Calculated properties

| formula | space group | case | theory | remark | ionization potential [eV] |
|---|---|---|---|---|---|
| ordered W₀.₅Mo₀.₅Te₂ | C2/m | 2D form, 1 layer | GGA-PBE | - | 4.77 |
| ordered InTe₀.₅Se₀.₅ | R3m | 2D form, 2 layers | HSE06@PBE | doubtful | 5.37 |
| ordered MgS₀.₅Se₀.₂₅Te₀.₂₅ | P3m1 | (11-20) slab, 4.2 Å film | GGA-PBE | - | 6.29 |
| baddeleyite (ZrO₂) | - | (001) slab, 7.8 Å film | LDA | - | 7.53 |